Computed values

Task: estimate the r²SCAN+rVV10 result for initially bare amorphous InGaZnO4, after adsorbing 12.0 HBr per nm² (1.16 nm² cell) (remark: a rebuilt layer, which a real surface needn't reach; one patch of a glass that a learned potential made).
Answer: average Bader charge on added H atoms coordinated to 1 O 0.62 e and mean H-O bond length for added H bonded to 1 O 0.985 angstrom

Q: What does DD-PBE0 on HSE06 geometries give for La substituting for Hf in monoclinic HZO in Pc (polar orthorhombic phase, Hf and Zr in alternate (001) planes, charge +1, spin 1, about C1 symmetry, nucleus: La with 8 O at 2.29 to 3.04 Å, part of the defect, 4.7 Å from the atom with the most spin) (remark: a lower, rearranged state exists; the defect's images may have set the spin's place)?
A: The N↑ − N↓ in the atom's Voronoi cell is 0.042 electrons.